## FeOF [#31]
r2SCAN+U results
net moment: 0.0 μB/atom

## AgHgZn2 [#63]
r²SCAN results
net moment: 0.0 μB/atom

## Cu9Cd3SnSb3S13 [#161]
HSE results
net moment: 0.0 μB/atom

## CuAuAs2Te2 [#9]
r²SCAN results
net moment: 0.0 μB/atom

## CsSiCl3 [#160]
r2SCAN+rVV10 results
net moment: 0.0 μB/atom

## ScZr2Rh2PtIn3 [Amm2]
LDA results
net moment: 0.0 μB/atom

## ilmenite-type TiSnO3 [R-3]
HSE06+D3 results
net moment: 0.0 μB/atom

## GeS [Cmcm]
r2SCAN+D4 results
net moment: 0.0 μB/atom

## La3SbTe2 [#71]
r2SCAN+rVV10 results
net moment: 0.0 μB/atom

## Hf3ZrO8 [P1]
r²SCAN results
net moment: 0.0 μB/atom

## TaON [Pca21]
r2SCANh results
net moment: 0.0 μB/atom

## AgInMo2O8 [P2/c]
HSE results
net moment: 0.0 μB/atom

## Nb3S4 [#176]
r²SCAN results
net moment: 0.0 μB/atom

## Ba16Ga8TaNb7O48 [#225]
r²SCAN results
net moment: 0.0 μB/atom

## CaTa2Si4O14 [#26]
r²SCAN results
net moment: 0.0 μB/atom

## Y4ZnS3 [#221]
r²SCAN results
net moment: 0.0 μB/atom

## Hg3TaW2S6 [Pmc21]
r2SCAN+rVV10 results
net moment: 0.0 μB/atom

## In4GaN5 [Cmc21]
r2SCAN+rVV10 results
net moment: 0.0 μB/atom

## LiLuIr2Sn2 [#194]
GGA-PBEsol results
net moment: 0.0 μB/atom

## NiCuAl3 [#63]
r²SCAN results
net moment: 0.0 μB/atom

## scheelite-type PbWO4
r2SCANh results
net moment: 0.0 μB/atom

## FeZrTe [#216]
r²SCAN results
net moment: 0.0 μB/atom

## TiV2W [#225]
r²SCAN results
net moment: 0.7 μB/atom

## Zn2GaAl [#160]
r2SCAN+rVV10 results
net moment: 0.0 μB/atom